DFT results

## Sn3Ag5Ba2 (space group P4mm), (104)-oriented surface
r2SCAN+rVV10 results
remark: perhaps lowered by a distortion
surface energy: 0.83 J/m2

## ScO2 (space group C2/m), (201) surface
r²SCAN results
surface energy: 1.07 J/m2

## Ti3AlNaO8 (space group Cm), (001)-oriented surface
r²SCAN results
surface energy: 0.80 J/m2

## Sr3WN4 (space group Pmn21), (010) surface
r²SCAN results
surface energy: 0.75 J/m2

## BiSe2 (space group C2/m), (311)-oriented surface
r2SCAN+rVV10 results
surface energy: 0.43 J/m2

## InGd3Si (space group Cmmm), (201)-oriented surface
r²SCAN results
surface energy: 1.08 J/m2

## TaLaSi3 (space group P63/mmc), (10-12)-oriented surface
r²SCAN results
surface energy: 1.51 J/m2

## Ni7Hf2 (space group C2/m), (13-1)-oriented surface, without spin polarization
r²SCAN results
surface energy: 2.52 J/m2

## Ni16Mn15Y (space group Fm-3m), (110)-oriented surface
r²SCAN results
surface energy: 1.84 J/m2

## Zn3LaSi (space group I4mm), (112)-oriented surface
GGA-PBEsol results
surface energy: 1.23 J/m2

## Mg4Sb2O9 (space group P-3c1), (10-12) surface
r²SCAN results
surface energy: 1.36 J/m2

## In3Ba7O2 (space group Cmmm), (021)-oriented surface
r²SCAN results
surface energy: 0.50 J/m2